{"formula": "Pb4SSeTe2", "sg": "No. 12", "xc": "PBEsol", "frequency of the lowest Γ-point optical mode (negative values denote imaginary frequencies) [cm⁻¹]": 37.72}
{"formula": "Hf3ZnGa3", "sg": "C2/m", "xc": "PET-OMat-S (machine-learned potential)", "frequency of the lowest Γ-point optical mode (negative values denote imaginary frequencies) [cm⁻¹]": 55.05}
{"formula": "La3Te2S", "sg": "No. 164", "xc": "SevenNet-0 (machine-learned potential)", "frequency of the lowest Γ-point optical mode (negative values denote imaginary frequencies) [cm⁻¹]": 55.68}
{"formula": "W7Ag", "sg": "No. 65", "xc": "EAM (force field)", "frequency of the lowest Γ-point optical mode (negative values denote imaginary frequencies) [cm⁻¹]": 36.32}
{"formula": "ThOI2", "sg": "No. 160", "xc": "MACE-MPA-0+D3(BJ) (machine-learned potential)", "frequency of the lowest Γ-point optical mode (negative values denote imaginary frequencies) [cm⁻¹]": 60.59}
{"formula": "LaRhPF", "sg": "P4/nmm", "xc": "PBEsol", "frequency of the lowest Γ-point optical mode (negative values denote imaginary frequencies) [cm⁻¹]": 92.04}
{"formula": "Sr2Ca3Zn2", "sg": "No. 12", "xc": "LDA", "frequency of the lowest Γ-point optical mode (negative values denote imaginary frequencies) [cm⁻¹]": 65.91}
{"formula": "FeNbGe2", "sg": "No. 129", "xc": "PET-OMat-S (machine-learned potential)", "frequency of the lowest Γ-point optical mode (negative values denote imaginary frequencies) [cm⁻¹]": 93.58}
{"formula": "LaYIrGa", "sg": "No. 38", "xc": "PBEsol", "frequency of the lowest Γ-point optical mode (negative values denote imaginary frequencies) [cm⁻¹]": 38.46}
{"formula": "TiNb2Ge6", "sg": "C222", "xc": "PBEsol", "frequency of the lowest Γ-point optical mode (negative values denote imaginary frequencies) [cm⁻¹]": 97.87}
{"formula": "SrMgZn2", "sg": "No. 166", "xc": "LDA", "frequency of the lowest Γ-point optical mode (negative values denote imaginary frequencies) [cm⁻¹]": 89.91}
{"formula": "InAl2C", "sg": "No. 194", "xc": "PBEsol", "frequency of the lowest Γ-point optical mode (negative values denote imaginary frequencies) [cm⁻¹]": 41.58}
{"formula": "Y6GaAs2", "sg": "No. 189", "xc": "PBEsol", "frequency of the lowest Γ-point optical mode (negative values denote imaginary frequencies) [cm⁻¹]": 18.90}
{"formula": "MgLaZnIn2", "sg": "No. 119", "xc": "PET-OMat-S (machine-learned potential)", "frequency of the lowest Γ-point optical mode (negative values denote imaginary frequencies) [cm⁻¹]": 40.82}
{"formula": "ScAu3", "sg": "No. 59", "xc": "WC", "frequency of the lowest Γ-point optical mode (negative values denote imaginary frequencies) [cm⁻¹]": 62.85}
{"formula": "TaTi2O6", "sg": "No. 162", "xc": "SevenNet-0 (machine-learned potential)", "frequency of the lowest Γ-point optical mode (negative values denote imaginary frequencies) [cm⁻¹]": 116.6}